antimony triselenide, I at the Se position (I_Se) (site 1 of 3) in a sheet, doped with 5.56% iodine
functional: WC
net μ_spin per cell: 1 μ_B
highest spin magnetic moment among all atomic sites: 0.565 μ_B

(0001)-oriented Zn3Sc surface (P6_3/mmc), 6.6 Å thick film
functional: AM05
work function Φ: 3.37 eV

Pb2SnCGe2 (C2)
functional: PBEsol+D3
remark: doubtful: it includes the strain energy of another functional's geometry
mixing energy relative to Sn3CGe2 and Pb3CGe2 in the I-4m2 structure: -1.986 meV atom⁻¹

Ti2GeSi3 (C2), (100) surface, 6.4 Å film
functional: PET-MAD-S 1.6 (machine-learned potential)
surface energy per unit area: 1.83 J/m²

Al3NiCoIr (P4mm), neutral antisite Ir on the Co sublattice (Ir_Co), pure-element reservoirs, 24-atom supercell
functional: PET-OMat-S (machine-learned potential)
defect formation energy: -0.64 eV

MoTa (Pm-3m)
functional: DFT (PBE)
remark: doubtful: it includes the strain energy of another functional's geometry
ΔE_mix vs. Im-3m Mo and Im-3m Ta: -189.5 meV atom⁻¹

(11-20)-oriented In2NP surface (P3m1), 3.8 Å thick film
functional: DFT (PBEsol)
ionization energy: 5.40 eV

GaAlIn2N4 (Pm), neutral N-site vacancy (V_N) (next to 1 Al, 2 Ga and 1 In), pure-element reservoirs, 32-atom supercell
functional: PET-OMat-S (machine-learned potential)
defect formation energy: 2.45 eV

Co4Mo3VSi4 (P-43m)
functional: AM05
remark: doubtful
density of states N(E) averaged over approximately EF ± 0.4 eV: 0.940 states/eV per atom
spin polarization ratio near the Fermi energy: 22.42 %

titanium orthosilicate (I4_1md), vanadium at the Ti position, doped with 25% vanadium
functional: DFT (PBE)
net μ_spin per cell: 1 μ_B

MgZnO2 (P3m1), Sb substituting for Mg (site 1 of 3), 1 in 9
functional: DFT (PBE)
remark: doubtful
net μ_spin per cell: 0.415 μ_B
highest spin magnetic moment among all atomic sites: 0.337 μ_B

(101)-oriented AuNa2 surface (I4/mcm), 8.7 Å thick film
functional: PET-OMAD-S (machine-learned potential)
surface energy per unit area: 0.40 J/m²